DFT results

With r2SCAN, we obtain for CuO24P6Sb3 (R3) (remark: without LO-TO splitting) a top optical phonon of 1248 cm-1. With r²SCAN+SOC, we obtain for p-type transport in B2 GaIr (remark: The undoped crystal's own electrons and holes change the coefficient by 10 μV/K or more up to 10²¹ per cm³ at 300 K, up to 10²¹ at 600 K and up to 10²¹ at 900 K, and the second set's often at heavier doping and lower temperature too. Those values, of which some even have their sign reversed, hang on the overlap, and on giving electrons and holes the same relaxation time) a Seebeck coefficient at 300 K (doping 1e+18 per cm³) of 0 μV/K, a Seebeck coefficient at 300 K (doping 1e+19 per cm³) of 0 μV/K, a Seebeck coefficient at 300 K (doping 1e+20 per cm³) of 0 μV/K and a Seebeck coefficient at 300 K (doping 1e+21 per cm³) of 0 μV/K. With r2SCAN, we obtain for CuSb2Y (P4/nmm) a rms displacement along one axis at 0 K (Y) of 0.042 Å, a rms displacement along one axis at 0 K (Cu) of 0.055 Å and a rms displacement along one axis at 0 K (Sb) of 0.038 Å. With r²SCAN+rVV10, we obtain for ordered SrSe0.5S0.5 (R-3m) (temperature: 600 K) a frequency below which heat is carried in 100 nm grains (50%) of 74 cm-1 and a frequency below which heat is carried in 100 nm grains (90%) of 124 cm-1.